DFT results

PtGe2Te2I4 in P-3m1, Cu on Ge's site | derived from HSE06, and from a hydrogen-like model (on r2SCAN+rVV10's band mass), and from the study of a defect (r2SCAN+rVV10, against HSE06's band edges) | formation energy of the ionized Cu dopant with the Fermi level at the valence band maximum -0.01 eV